compound & space group & case & method & remark & result \\
\hline
Sr₂ZrSnO₆ & Amm2, No. 38 & - & PBEsol & without LO-TO splitting & highest-frequency Γ mode without LO–TO splitting 775 cm-1 \\
Ba₂HfZrO₆ & P4/mmm, No. 123 & - & PBEsol & - & crystal density 7.318 g/cm³; average nearest-neighbour interatomic distance 2.254 Å; a-axis length 4.172 Å; c lattice constant 8.347 Å; average of the 12 shortest interatomic distances from the Ba site 2.951 Å \\
Sr2SbF & P4/mmm & - & RPBE & doubtful: the gap is so narrow that the bands may be crossed or inverted & theoretical band gap 0.09 eV \\
cubic double perovskite Pb₂LuNbO₆ & - & - & MACE-MPA-0 (machine-learned potential) & without LO-TO splitting & highest-frequency Γ mode without LO–TO splitting 810 cm-1 \\
Pd6Ge2Si & P-62m & +3.6% biaxial strain in the (0001) plane, other dimensions held & PBEsol & - & electronic DOS in a window of about ±0.2 eV centered on the Fermi energy 0.277 states/eV per atom \\
CuIr & P-3m1, No. 164 & - & MACE-MPA-0 (machine-learned potential) & - & lowest optical phonon frequency at Γ (imaginary shown as negative) 43.30 cm-1 \\
PdNiCu4Ga4 & P4mm & - & PBE & doubtful: the k-mesh, or the interpolation on it, may be too coarse & electronic DOS in a window of about ±0.2 eV centered on the Fermi energy 0.390 states/eV per atom \\
Cs₂TiCl₄Br₂ & Imm2, No. 44 & - & PBEsol & - & enthalpy of formation -1.86 eV/atom \\
CrSnTe₃ & - & sheet & RPBE & - & magnetic moment 0.60 Bohr magnetons per atom \\
MnFeCoNi5 & Pmm2 & - & MACE-MPA-0 (machine-learned potential) & without LO-TO splitting & highest-frequency Γ mode without LO–TO splitting 262 cm-1 \\
Zr₃N₂O₃ & Cmcm, No. 63 & - & PBE & - & cell volume per atom 14.5 Å3/atom \\
YAl₂N₃ & P-3m1, No. 164 & using the YSc₂N₃ cell parameters & PBE & - & average nearest-neighbour interatomic distance 2.292 Å; average of the 6 shortest interatomic distances from the Al site 2.269 Å \\